Computed values

Compound  System  Method  Remark  Core-level Ti 2p3/2 binding-energy shift (relative to the substrate's own line) [eV]
TiO2(001) (anatase, hydroxylated, terminal OH at 4.7 nm⁻²)  Ti atom (in HI2OTi; bonded to O and 2 I, and to 2 O of the surface) of the adsorbed product of the step O-TiI3* + H2O → O-TiI2(OH)* + HI (earlier: TiI4 binds at O-H and loses I as HI), coverage 0.78 × 10¹⁴ cm⁻²  HSE06 ΔSCF on r²SCAN+rVV10 geometries  its lab check passed, but had no case like this; the real surface's full reconstruction is left out; the product may have lower forms; less sure for a transition metal in a compound  -1.05